| Crystal | Symmetry | Theory | Total magnetic moment per atom [μ_B/atom] |
|---|---|---|---|
| platinum boride PtB₂ | R3̄m, rhombohedral | r2SCAN | 0.00 |
| Li3TlCl6 | C2 | r2SCAN+rVV10 | 0.00 |
| Suzuki-type Li₆MgCl₈ | - | r2SCAN | 0.00 |
| sodium copper vanadium sulfide Na₂CuVS₄ | P4̄2m, tetragonal | r2SCAN+rVV10 | 0.00 |
| cesium lanthanum sulfide CsLaS₂ | R3̄m, rhombohedral | r2SCAN | 0.00 |
| defect chalcopyrite HgGa₂Se₄ | I4̄, tetragonal | r2SCAN+rVV10 | 0.00 |
| lithium boride LiB₃ | P4/mbm, tetragonal | r2SCAN | 0.00 |
| CsInSi₂S₆ | I4/mcm, tetragonal | r2SCAN+rVV10 | 0.00 |
| Li-Sr-Pd compound LiSrPd | P6̄m2, hexagonal | r2SCAN | 0.00 |
| Ge3Br4Cl2 | P-1 | r2SCAN+rVV10 | 0.00 |
| copper gallium oxide CuGa₂O₄ | P1̄, triclinic | r2SCAN | 0.00 |
| barium bismuth oxide Ba₄Bi₂O | I4mm, tetragonal | r2SCAN+rVV10 | 0.00 |